Simulation summary

| formula | space group | system | theory | remark | CBM effective mass [m_0] | measured |
|---|---|---|---|---|---|---|
| Ga2Se3 | C2/m | sheet, 2 layers | rVV10 | - | 0.15 | - |
| MgAg2TiS4 | I-4, tetragonal | - | r2SCAN | doubtful | 1.22 | - |
| K3ScF6 | C2/m | - | r2SCAN | - | 0.60 | - |
| Nb2Sn3S10 | C2/m, monoclinic | - | rVV10 | - | 0.63 | - |
| Hf2SnS6 | P-31m, trigonal | - | GLLB-SC | - | 0.56 | - |
| rhombohedral BaTiO3 | - | - | HSE06 | - | 1.28 | BaTiO3 (P4mm): electron mass 6.5 m_e (n-type) |
| Mg2GaPN4 | Pmn21 | - | PBEsol | - | 0.31 | - |
| CdHgZn2Se4 | Pm, monoclinic | - | PBEsol | doubtful: the gap is so narrow that the bands may be inverted | 0.03 | - |